First-principles data

| Compound | Case | Theory | Remark | Average adsorption energy per N atom relative to NH₃(g) − 3/2 H₂(g), negative if exothermic [eV] |
|---|---|---|---|---|
| atomic N overlayer on the Al-terminated (110) facet of Al₃Ta | 4.3 N atoms per nm² | rev-vdW-DF2 | this method missed its lab check on pure metals | 0.00 |
| layer of N adatoms on Mo(100) | 5.0 N atoms per nm² | r2SCAN+rVV10 on rescaled rev-vdW-DF2 geometries | the same calculation in rev-vdW-DF2 missed its lab check on pure metals | -1.74 |